DFT results

crystal; system; method; remark; result
Cu in place of one Ni atom 1.7 Å below the ferromagnetic Ni(100) surface; -; BEEF-vdW on rescaled rev-vdW-DF2 geometries; the same calculation in rev-vdW-DF2 missed its lab check on pure metals; "formation energy of substitutional Cu on the Ni site, referenced to solid Cu and ferromagnetic solid Ni 0.20 eV; E_segr from a like site at 5.2 Å depth to this site (negative if exothermic) 0.06 eV"
S-decorated Σ9 (221)[1-10] symmetric tilt grain boundary in bcc Mo; Mo-site substitution, solute areal density 3.36 nm⁻²; LAK + Landauer transport; "the same calculation in r2SCAN missed its lab check on pure metals' clean boundaries; may not be converged"; "solute contribution to the specific grain boundary resistance 0.233 fΩ m²; AR 1.18 fΩ m²; average reflection probability R 57.5 %; area-normalized Landauer conductance 0.4885 ×10¹⁵ S/m²"
gas-phase reaction Ru(C2H5)Cp(CO)2 + cyclo[NHSiH2NHSiH2] → Ru(cyclo[NSiH2NHSiH2])Cp(CO)2 + C2H6; "second reactant: a molecular model of a silazane ring of two Si; surface modeled: silicon nitride"; ωB97X-D3(BJ); -; "Ru-N distance (new bond, first product) 2.06 angstrom; BO_Mayer(Ru–N) of the new bond in product 1 0.70; Hirshfeld charge of Ru in the first product 0.40 e; H-C bond length in the second product (bond formed by the reaction) 1.10 angstrom; H–C Mayer bond order in the second product (new bond) 0.98"
aqueous [Cu(CH3S)(H2O)2]; "distorted T-shaped, singlet, ligand bound by 1 thiol S; ligand, in any protonation state: methanethiolate"; B3LYP-D4/C-PCM with no outer waters; -; "bond length from Cu to the ligand's thiol S 2.174 Å; length of the shortest Cu–OH₂ bond 2.018 angstrom; Cu–H2O bond length (max) 2.376 angstrom"
gas-phase reaction GeCl2(NMe2)2 → GeCl2(NMe2) + NMe2; -; a collision-limit estimate on CCSD(T)//PBE0-D3(BJ); not checked against measurements; "log10 of an upper bound on the high-pressure rate constant in s⁻¹ at 200 °C -13.8; log10 of an upper bound on the high-pressure rate constant in s⁻¹ at 300 °C -7.8; log10 of an upper bound on the high-pressure rate constant in s⁻¹ at 400 °C -3.6"
isolated neutral Sc–Ag diatomic system; putative electronic ground state; scalar-relativistic r2SCAN; -; "highest occupied orbital eigenvalue εH at 0.6 Å -3.32 eV; highest occupied orbital eigenvalue εH at 0.7 Å -3.68 eV; highest occupied orbital eigenvalue εH at 0.8 Å -3.76 eV; highest occupied orbital eigenvalue εH at 0.9 Å -3.89 eV; highest occupied orbital eigenvalue εH at 1 Å -3.95 eV; highest occupied orbital eigenvalue εH at 1.1 Å -3.92 eV"
the aqueous oxidation of the Si-Ge bond of SiHF2-GeH3 (a cluster model of SiGe) by HO2⁻; 3 further explicit waters, etchant at 1 mol/L, multistep oxidation; ωB97M-V/SMD//B3LYP-D4; "this method missed its lab check; no saddle was found, so a constrained structure stands in for it; in ωB97M-V/SMD it lies below a neighboring minimum, so is no barrier from that side"; Gibbs free energy of the first transition state (Si-O bond formation) relative to the separated reactants at 25 °C 18.3 kJ/mol
the aqueous cleavage of the Si-N bond of Si(NH2)2F-NHSiH3 (a cluster model of silicon nitride) by F⁻; no further explicit waters, etchant at 1 mol/L, associative path; B3LYP-D4/C-PCM; "this method missed its lab check; with so few waters the separated reactants lie too high, so the etchant seems too reactive; ωB97M-V's Si-N barriers are far below those from measured etch rates"; Gibbs free energy increase at 25 °C between the two points that define the ωB97M-V barrier 128.2 kJ/mol
Ir(CH₂CHCH₂)₂(CH₂CHCH)* → Ir(CH₂CHCH₂)₂* + CH₂CHCH* on Ir(211); -; rev-vdW-DF2; this method puts whole depositions too far uphill; reaction energy relative to isolated adsorbed species, without coadsorbate interactions -0.72 eV
amorphous Ta₂O₅ film surface with an areal OH density of 4.7/nm²; "reaction C2H3O2* + H2O → AcOH + OH* at a full inhibitor layer of acetic acid (bound by AcOH + OH* → C2H3O2* + H2O; 3.9 per nm²), 1.27 nm² surface unit cell"; rev-vdW-DF2//r2SCAN+rVV10; "r2SCAN+rVV10 missed its lab check on layers' densities and losses; one patch of a glass that a learned potential made; the reference surface relaxed to a lower form; the slab has a lower form"; "ETS − E(separated reactants) -0.85 eV; final-state energy with products adsorbed, relative to reactants at infinite separation -0.86 eV; overall reaction energy, separated reactants to separated products 0.48 eV; energy cost of desorbing the volatile by-product 1.34 eV"
amorphous In-Ga-Zn oxide (In:Ga:Zn = 2:1:3); Zn atom (bonded to 4 O at 1.90 to 2.04 Å), defect-free, quenched sample 2; DFT (r2SCAN); "such values missed their lab check; a learned potential made the glass"; "⁶⁷Zn quadrupolar coupling constant C_Q -18.2 MHz; electric-field-gradient (EFG) asymmetry η 0.63"
gas-phase cleavage of CoF(CO)₃⁺ into CoF(CO)₂ and CO with charge retention on CO; -; ωB97M-V//ωB97X-D3(BJ); "not checked against measurements; a ground state's spin is unsure"; energy of dissociation at 0 K 7.01 eV